Simulation summary

diamond cubic Si, Al_Si–Fe_i, charge +1, spin 2, about Cs symmetry, nucleus: Si with 4 Si at 2.34 to 2.36 Å, 4.81 Å from the atom with the most spin, mean of 2 alike
functional: HSE06
net spin on the atom (in its Voronoi cell): 0.032 electrons
net s spin on the atom (in its PAW sphere): 0.002 electrons
net p spin on the atom (in its PAW sphere): 0.014 electrons
net d spin on the atom (in its PAW sphere): 0.001 electrons